DFT results

Crystal	Space group	Case	experiment	Method	Remark	Bulk modulus [GPa]
cobalt(III) bromide	#12	-	-	LDA	-	32
Fe2CoB2	P4/mbm	-	-	LDA	doubtful: it relaxed to a cell whose proportions differ from the given one's by over 8%	340
Ti$_2$NiAs	#11	-	-	MACE-MPA-0 (machine-learned potential)	-	136
Ca$_2$YO$_3$	#164	-	-	MACE-MPA-0 (machine-learned potential)	-	107
Nb$_2$Co$_2$Al	#71	-	-	PBEsol	-	207
cubic magnesium germanide	-	on the lattice of Mg2Si	unstrained Mg2Ge (Fm-3m): bulk modulus 54.6 GPa (Voigt average from measured stiffnesses)	PET-OMat-S (machine-learned potential)	-	58
Cd$_3$Be$_2$Se$_4$Te	#160	-	-	PET-OMAD-S+D3(BJ) (machine-learned potential)	-	57
rhombohedral Lu$_6$MoO$_{12}$	-	-	-	r²SCAN	-	164
TaRh$_5$	#65	-	-	HSE06	-	285
Hf$_2$NbNi$_4$Ge$_4$	#71	-	-	PBEsol	-	184
RuPd3Pt2Si3	Amm2	-	-	PET-OMat-S (machine-learned potential)	-	186
Zr$_2$MnFeIr$_2$Al$_2$	#115	-	-	PET-OMat-S (machine-learned potential)	-	171